DFT results

formula; symmetry; method; remark; result
orthorhombic BaY₂ZnO₅; Pnma, No. 62; r2SCAN; -; "upper limit of the phonon spectrum 612 cm^-1; highest LO phonon frequency at Γ 603 cm^-1; mean phonon frequency 282 cm^-1; Debye temperature from the first moment of the phonon density of states 542 K; largest gap in the phonon spectrum 0 cm^-1; ZPE 52.5 meV atom⁻¹"
ZnMo2O7; P21; r2SCAN; signs depend on the cell's orientation; "piezoelectric modulus e14 0.19 C/m²; piezoelectric modulus e16 0.00 C/m²; piezoelectric modulus e21 -0.33 C/m²; piezoelectric modulus e22 -0.18 C/m²; piezoelectric modulus e23 -0.34 C/m²; piezoelectric modulus e25 0.02 C/m²"
tetragonal HfSiS; P4/nmm, No. 129; r2SCAN; -; "u_rms,∥c(Hf, 298 K) 0.057 Å; 298 K rms displacement ⟨u_⊥c²⟩^(1/2) of hafnium atoms 0.056 Å; u_rms,∥c(Si, 298 K) 0.065 Å; 298 K rms displacement ⟨u_⊥c²⟩^(1/2) of silicon atoms 0.063 Å; u_rms,∥c(S, 298 K) 0.067 Å; 298 K rms displacement ⟨u_⊥c²⟩^(1/2) of sulfur atoms 0.063 Å"
orthorhombic Ba₂PdPtIn₄; Amm2, No. 38; r2SCAN; -; "resistivity ρa at T = 300 K 27 micro-ohm cm; b-axis resistivity at 300 K 30 micro-ohm cm; ρc(300 K) 36 micro-ohm cm"